Task: estimate the DFT (r2SCAN) result for orthorhombic Zr3Bi2Sb (space group Cmcm).
Answer: B0 93 GPa

Q: What does SevenNet-0 (machine-learned potential) give for monoclinic AgAuGeO2 (space group C2/c) (remark: doubtful: it relaxed to a cell whose proportions differ from the given one's by over 8%)?
A: The B0 is 38 GPa.